{"formula": "Hf3PtSe8", "sg": "C2/m", "case": "point defect V_Se (q = 0) (site 3 of 4), 36-atom supercell, referenced to the pure elements", "xc": "r2SCAN+D3(BJ)", "E_f [eV]": 3.3}
{"formula": "Sn2Ge3SeTe4", "sg": "Cm", "case": "point defect V_Te (q = 0) (site 3 of 4), 30-atom supercell, referenced to the pure elements", "xc": "LDA", "E_f [eV]": 2.2}
{"formula": "In2S3", "sg": "Fddd", "case": "point defect V_S (q = 0) (site 1 of 2), in the sulfur-rich limit, using a cell of 40 atoms", "xc": "AM05", "remark": "doubtful: it includes the strain energy of another functional's geometry", "E_f [eV]": 1.8}
{"formula": "FeCo4Ga3", "sg": "P4/mmm", "case": "point defect V_Co (q = 0) (14-fold site), 32-atom supercell, referenced to the pure elements", "xc": "PET-OMat-S (machine-learned potential)", "E_f [eV]": 1.0}
{"formula": "InGaAl2S6", "sg": "C2/c", "case": "point defect V_In (q = 0), 40-atom supercell, referenced to the pure elements", "xc": "r2SCAN+rVV10", "E_f [eV]": 4.9}
{"formula": "Na5H4F", "sg": "R-3m", "case": "point defect Li_i (q = 0), 40-atom supercell, referenced to the pure elements", "xc": "r2SCAN+rVV10", "E_f [eV]": 2.5}
{"formula": "InGa2AlSb4", "sg": "P-4m2", "case": "neutral Ga vacancy, 32-atom cell, from the pure elements", "xc": "r²SCAN", "E_f [eV]": 2.5}
{"formula": "LiRuF6", "sg": "P312", "case": "point defect H_i (q = 0), 24-atom supercell, referenced to the pure elements", "xc": "LDA", "E_f [eV]": -1.4}
{"formula": "Hf3Zr3C4N2", "sg": "P-3m1", "case": "point defect C_N (q = 0), 36-atom supercell, referenced to the pure elements", "xc": "PBEsol", "E_f [eV]": 2.0}
{"formula": "Ta2AlC MAX phase", "sg": "P63/mmc", "case": "point defect B_i (q = 0), 32-atom supercell, referenced to the pure elements", "xc": "revTPSS", "remark": "doubtful: it includes the strain energy of another functional's geometry", "E_f [eV]": 1.9}
{"formula": "Eu3GaO6", "sg": "Cmc21", "case": "point defect V_O (q = 0) (site 4 of 4), 40-atom supercell, referenced to the pure elements", "xc": "HSE06", "remark": "doubtful: it includes the strain energy of another functional's geometry", "E_f [eV]": 5.0}
{"formula": "Cd4HgZnS6", "sg": "P3m1", "case": "point defect V_S (q = 0) (site 1 of 6), 36-atom supercell, referenced to the pure elements", "xc": "HSE06", "remark": "doubtful: it includes the strain energy of another functional's geometry", "E_f [eV]": 3.0}
{"formula": "La10Sn4O3", "sg": "I4/mmm", "case": "neutral La vacancy (site 3 of 4), 34-atom cell, from the pure elements", "xc": "PBEsol", "E_f [eV]": 2.7}
{"formula": "Ba3Cu2Fe2O5Se2", "sg": "I4/mmm", "case": "point defect Fe_Cu (q = 0), 28-atom supercell, referenced to the pure elements", "xc": "r²SCAN", "remark": "not the ground state", "E_f [eV]": 0.3}
{"formula": "PbGe2Br6", "sg": "R-3m", "case": "point defect Pb_Ge (q = 0), 36-atom supercell, referenced to the pure elements", "xc": "rVV10", "E_f [eV]": -0.9}
{"formula": "Bi10Te3", "sg": "R-3m", "case": "point defect Bi_Te (q = 0) (6-fold site), in the bismuth-rich limit, using a cell of 52 atoms", "xc": "PET-OMat-S (machine-learned potential)", "remark": "doubtful: it includes the strain energy of another functional's geometry", "E_f [eV]": 0.4}